Computed values

* Cd3Zn2S4Se (space group R3m), -1.5% uniaxial strain along [11-20]: HSE theoretical direct gap E$_{g}$,dir 1.666 eV, elastic strain energy 1.033 meV per atom, applied uniaxial stress (σ > 0 for tension) -0.930 GPa